CaBi in P4/mmm, neutral Bi interstitial, 32-atom cell, Bi-rich by r2SCAN (remark: doubtful) → energy of formation 1.5 eV
Pt5 Sr1 in P6/mmm, Va_Pt⁰ (8-fold site), supercell of 36 atoms, under strontium-rich conditions by rMS-RPBEl (remark: doubtful: it includes the strain energy of another functional's geometry) → energy of formation 1.6 eV